Calculated properties

crystal; symmetry; method; remark; heat of formation [eV/atom]
SrYAgSe3; Cmcm; HSE06 hybrid DFT; doubtful: it includes the strain energy of another functional's geometry; -1.72
trigonal ordered InP0.5Sb0.5; P3m1, no. 156; PET-MAD-S 1.6 (machine-learned potential); -; -0.24
trigonal Ni2Ag2In5Bi; P3m1, no. 156; DFT (PBEsol); -; -0.01
monoclinic Na2ScBiSe2S2; P2/m, no. 10; DFT (PBEsol); -; -1.20